Calculated properties

gas-phase ion-pair formation e⁻ + BEt2 → BEt⁺ (rearranged) + C2H5⁻ + e⁻ | CCSD(T)//ωB97X-D3(BJ) (remark: not checked against measurements) | 0 K thermochemical threshold energy 11.82 eV
electron-attachment-induced dissociation of gaseous CdS into S⁻ and a neutral cadmium atom | ωB97M-V//ωB97X-D3(BJ) (remark: not checked against measurements) | 0 K thermochemical threshold energy -1.08 eV
electron-impact dissociative attachment of IrH2F gas forming IrH2 and F⁻ | B2GP-PLYP-D3(BJ)//ωB97X-D3(BJ) (remark: not checked against measurements) | 0 K thermochemical threshold energy 0.62 eV
gas-phase dissociative ionization e⁻ + CuCp(OH2) → Cu(OH2)⁺ + Cp + 2 e⁻ | B2GP-PLYP-D3(BJ)//ωB97X-D3(BJ) (remark: not checked against measurements) | 0 K thermochemical threshold energy 9.28 eV
gas-phase ion-pair formation e⁻ + GeCl3(Me-amd) → GeCl3⁻ + Me-amd⁺ (rearranged) + e⁻, Me-amd: N,N'-dimethylacetamidinato | B2GP-PLYP-D3(BJ)//ωB97X-D3(BJ) (remark: not checked against measurements) | 0 K thermochemical threshold energy 7.83 eV
electron-impact dissociative attachment of CH2FCHF2 gas forming CH2FCF2 and H⁻, parent molecule: 1,1,2-trifluoroethane | PBE0-D3(BJ)//ωB97X-D3(BJ) (remark: not checked against measurements) | 0 K thermochemical threshold energy 3.50 eV
Cl atom elimination upon electron attachment to isolated GaCl(NH3) yielding Ga(NH3)⁻ as fragments held weakly together | CCSD(T)//ωB97X-D3(BJ) (remark: not checked against measurements) | 0 K thermochemical threshold energy 4.64 eV
electron-impact dissociative attachment of RuBr3 gas forming RuBr2 and Br⁻ | r2SCAN-D4//ωB97X-D3(BJ) (remark: not checked against measurements) | 0 K thermochemical threshold energy -0.94 eV
fragmentation of gaseous AcOH into HOCO and CH3⁻ upon electron capture, parent molecule: acetic acid | r2SCAN-D4//ωB97X-D3(BJ) (remark: not checked against measurements) | 0 K thermochemical threshold energy 3.90 eV
the gas-phase dissociative ionization e⁻ + AlMe2(iPr) → AlMe(iPr)⁺ + CH3 + 2 e⁻ | CCSD(T)//ωB97X-D3(BJ) (remark: not checked against measurements) | 0 K thermochemical threshold energy 9.59 eV
gas-phase dissociative ionization e⁻ + MnCp2 → MnCp⁺ + Cp + 2 e⁻ | B2GP-PLYP-D3(BJ)//ωB97X-D3(BJ) (remark: not checked against measurements; a ground state's spin is unsure) | 0 K thermochemical threshold energy 9.52 eV
the gas-phase dissociative electron attachment e⁻ + CuCl(NH3) → Cu(NH3)⁻ + Cl | r2SCAN-D4//ωB97X-D3(BJ) (remark: not checked against measurements) | 0 K thermochemical threshold energy 4.69 eV
the gas-phase dissociative electron attachment e⁻ + In(PH3) → In⁻ + PH3 | B2GP-PLYP-D3(BJ)//ωB97X-D3(BJ) (remark: not checked against measurements; an atom's spin-orbit lowering may be too small) | 0 K thermochemical threshold energy -0.09 eV
process e⁻ + Pd(OH)2 → Pd(OH)⁻ + OH (DEA, gas phase) | r2SCAN-D4//ωB97X-D3(BJ) (remark: not checked against measurements) | 0 K thermochemical threshold energy 1.44 eV
the gas-phase ion-pair formation e⁻ + Zr(MeCp)2Me(OMe) → Zr(MeCp)2(OMe)⁺ + CH3⁻ + e⁻ | PBE0-D3(BJ)//ωB97X-D3(BJ) (remark: not checked against measurements) | 0 K thermochemical threshold energy 7.89 eV
the gas-phase dissociative ionization e⁻ + SOBr → SBr⁺ + O + 2 e⁻ | B2GP-PLYP-D3(BJ)//ωB97X-D3(BJ) (remark: not checked against measurements) | 0 K thermochemical threshold energy 13.87 eV
the gas-phase ion-pair formation e⁻ + tBuBr → CH3CBr(CH2)CH3⁺ (rearranged) + H⁻ + e⁻, parent molecule: tert-butyl bromide | ωB97M-V//ωB97X-D3(BJ) (remark: not checked against measurements) | 0 K thermochemical threshold energy 10.28 eV
the gas-phase dissociative electron attachment e⁻ + Sn(OtBu) → Sn + OtBu⁻ | ωB97M-V//ωB97X-D3(BJ) (remark: not checked against measurements; an atom's spin-orbit lowering may be too small) | 0 K thermochemical threshold energy 1.43 eV
the gas-phase dissociative electron attachment e⁻ + CoClBr2 → CoClBr⁻ + Br | CCSD(T)//ωB97X-D3(BJ) (remark: not checked against measurements; some of this molecule's thresholds have a large triples correction) | 0 K thermochemical threshold energy -1.24 eV
gas-phase dissociative electron attachment e⁻ + ZrCl(NMe2)2 → Zr(NMe2)2⁻ + Cl | ωB97M-V//ωB97X-D3(BJ) (remark: not checked against measurements) | 0 K thermochemical threshold energy 5.10 eV
gas-phase dissociative ionization e⁻ + Ni(C2Me2)(CO)2 → Ni(CO)2 + MeC≡CMe⁺ + 2 e⁻, C2Me2: 2-butyne | PBE0-D3(BJ)//ωB97X-D3(BJ) (remark: not checked against measurements) | 0 K thermochemical threshold energy 10.72 eV
HCO⁺ formation from gas-phase HCOCl (e⁻ + HCOCl → HCO⁺ + Cl + 2e⁻) | PBE0-D3(BJ)//ωB97X-D3(BJ) (remark: not checked against measurements) | 0 K thermochemical threshold energy 11.99 eV
the gas-phase dissociative electron attachment e⁻ + IrOI → IrI + O⁻ | CCSD(T)//ωB97X-D3(BJ) (remark: not checked against measurements; some of this molecule's thresholds have a large triples correction; a ground state's spin is unsure) | 0 K thermochemical threshold energy 3.66 eV
the gas-phase dissociative electron attachment e⁻ + BMe3(OH2) → BMe2(OH2)⁻ (as loosely held pieces) + CH3 | r2SCAN-D4//ωB97X-D3(BJ) (remark: not checked against measurements) | 0 K thermochemical threshold energy 3.62 eV
gas-phase dissociative ionization e⁻ + SnF4(py) → SnF3(py)⁺ + F + 2 e⁻, py: pyridine | B2GP-PLYP-D3(BJ)//ωB97X-D3(BJ) (remark: not checked against measurements) | 0 K thermochemical threshold energy 11.76 eV
the gas-phase ion-pair formation e⁻ + Si(NH2)(NMe2) → Si(NMe2)⁺ + NH2⁻ + e⁻ | ωB97M-V//ωB97X-D3(BJ) (remark: not checked against measurements) | 0 K thermochemical threshold energy 9.84 eV
electron-impact dissociative attachment of CoOI2 gas forming CoI2 and O⁻ | ωB97M-V//ωB97X-D3(BJ) (remark: not checked against measurements; unsure, as CCSD(T) disagrees; a ground state's spin is unsure) | 0 K thermochemical threshold energy 0.15 eV
gas-phase dissociative electron attachment e⁻ + Ge(CH2tBu)Cl3 → GeCl3 + CH2tBu⁻ | B2GP-PLYP-D3(BJ)//ωB97X-D3(BJ) (remark: not checked against measurements) | 0 K thermochemical threshold energy 3.28 eV
the gas-phase dissociative electron attachment e⁻ + Co(OH) → Co + OH⁻ | PBE0-D3(BJ)//ωB97X-D3(BJ) (remark: not checked against measurements) | 0 K thermochemical threshold energy 1.87 eV
gas-phase EI fragmentation pathway PbOF2 + e⁻ → PbF2 + O⁺ + 2e⁻ | r2SCAN-D4//ωB97X-D3(BJ) (remark: not checked against measurements) | 0 K thermochemical threshold energy 14.40 eV
gas-phase dissociative electron attachment e⁻ + GeHMe3 → GeMe3 + H⁻ | B2GP-PLYP-D3(BJ)//ωB97X-D3(BJ) (remark: not checked against measurements) | 0 K thermochemical threshold energy 3.06 eV
electron-impact dissociative attachment of FeCl3 gas forming FeCl2 and Cl⁻ | CCSD(T)//ωB97X-D3(BJ) (remark: not checked against measurements) | 0 K thermochemical threshold energy -1.08 eV